First-principles data

Crystal & Space group & Theory & Remark & Result \\
\hline
ordered Hf$_{0.5}$Zr$_{0.5}$Mo$_{2}$O$_{8}$ & C2 & GGA-PBEsol & doubtful & direction-averaged hole mass m$_{h}$ (harmonic mean) 2.082 m_e \\
Cs4SrCaMg2Bi4 & I-42m & r²SCAN & - & direction-averaged hole mass m$_{h}$ (harmonic mean) 0.809 m_e; enthalpy of mixing ΔH$_{mix}$ from the P$\bar{4}$m2 end members Cs$_{2}$SrMgBi$_{2}$ and Cs$_{2}$CaMgBi$_{2}$ 0.810 meV per atom \\
Cl$_{4}$FeLi & I$\bar{4}$ & LDA & - & direction-averaged hole mass m$_{h}$ (harmonic mean) 1.397 m_e; largest local spin magnetic moment μ$_{spin}$ 3.735 Bohr magnetons \\
H$_{3}$I$_{6}$ScY$_{2}$ & Cm & r²SCAN & - & direction-averaged hole mass m$_{h}$ (harmonic mean) 1.321 m_e \\
Bi$_{3}$Ir$_{4}$SbSe$_{4}$ & R3 & BLYP & - & direction-averaged hole mass m$_{h}$ (harmonic mean) 0.388 m_e \\
CaGeO$_{4}$Pb & Fdd2 & HSE & - & direction-averaged hole mass m$_{h}$ (harmonic mean) 1.373 m_e; largest normal-mode wavenumber at the simulation cell's Brillouin-zone center 765.0 cm-1 \\
CaIn$_{2}$S$_{3}$Te & C2 & GGA-PBEsol & - & direction-averaged hole mass m$_{h}$ (harmonic mean) 0.906 m_e \\
SbScSe$_{3}$ & P2$_{1}$/m & rVV10 & - & direction-averaged hole mass m$_{h}$ (harmonic mean) 0.542 m_e; Hill shear modulus 15.57 GPa; Young's modulus (Voigt–Reuss–Hill average) 40.62 GPa; Poisson's ratio (Voigt–Reuss–Hill average) 0.305 \\